2H-WSe2, substitutional Cl impurity at the Se site; DD-RSH-CAM; closest chlorine–tungsten distance, charge state +1: 2.44 Å; Cl displacement from the ideal lattice site, charge state +1: 0.12 Å; closest chlorine–tungsten distance, charge state 0: 2.46 Å; Cl displacement from the ideal lattice site, charge state 0: 0.10 Å